First-principles data

## K2MnGeF6 (R-3, #148), Ag atom occupying a Ge lattice site (Ag_Ge), 1-in-4 replacement
r2SCAN meta-GGA results
length of lattice vector a: 6.057 Å
c-axis lattice parameter: 14.54 Å
average bond length at the dopant site (6 nearest neighbors): 2.362 Å
volume change per atom: -0.617 %

## LaPd7 (Fm-3m), Ce substituting for La, 1 in 4
r2SCAN meta-GGA results
length of lattice vector a: 8.078 Å
average bond length at the dopant site (12 nearest neighbors): 2.812 Å
volume change per atom: -0.708 %

## O1-nickel(IV) oxide
r²SCAN+D3(BJ) results
length of lattice vector a: 2.780 Å
c-axis lattice parameter: 4.356 Å

## In2SnTe (I-42d), P substituting for Sn, 1 in 8
GGA-PBEsol results
length of lattice vector a: 6.622 Å
c-axis lattice parameter: 12.94 Å
average bond length at the dopant site (4 nearest neighbors): 2.613 Å
volume change per atom: -1.639 %